SCAN run on cubic Ca4STe3 (Pm-3m) finished: volume = 30.3 Å³ per atom
HSEsol run on monoclinic MnS3Sn (P21/m), spins alternating (010) planes finished: computed smallest direct gap = 0.200 eV, largest spin moment on one atom = 4.264 μB
GGA-PBEsol run on IrRu4Ag (P3m1), on the lattice of IrCo4Ag finished: bulk modulus = 534 GPa
r²SCAN run on hexagonal MoNi7 (P-6m2), -1% biaxial strain in the (0001) plane finished: lattice constant a = 4.951 Å, lattice constant c = 4.095 Å, density = 9.681 g/cm³, mean distance to the nearest neighbour = 2.456 Å, shortest distance from Mo to its first shell of neighbours = 2.475 Å, longest distance from Mo to its first shell of neighbours = 2.510 Å
r²SCAN run on tetragonal HfNb2Ni4Si8Ta (I4mm), spins ferromagnetic finished: computed band gap = 0.00 eV
r²SCAN run on tetragonal CdK2SiTe4 (I-42m), +1% biaxial strain in the (110) plane finished: volume = 34.1 Å³ per atom
rVV10 run on monoclinic C6H5NO3 (P21/m), at 4 GPa finished: computed smallest direct gap = 2.435 eV
PBEsol+SOC run on Co3N (P6322), spins ferromagnetic finished: density of states within about 0.2 eV of the Fermi level = 1.236 states/eV per atom, largest spin moment on one atom = 0.939 μB, largest orbital moment on one atom, in size = 0.033 μB
optB86b-vdW run on orthorhombic CuNiPdSn (Pmmm) finished: volume = 14.3 Å³ per atom
GGA-PBEsol run on tetragonal AlFe2Rh2SiTi2 (P-4m2) finished: net moment = 0.12 μB per atom
MS-B86bl run on hexagonal Ni5Pd (P-62m) finished: density of states within about 0.2 eV of the Fermi level = 1.128 states/eV per atom, spin polarisation near the Fermi level = -73.93 %, largest spin moment on one atom = 0.772 μB
vdW-DF-C09 run on BaIrGeO6 (P312), +1% biaxial strain in the (0001) plane finished: density of states within about 0.2 eV of the Fermi level = 0.677 states/eV per atom, spin polarisation near the Fermi level = 33.29 %, largest spin moment on one atom = 0.745 μB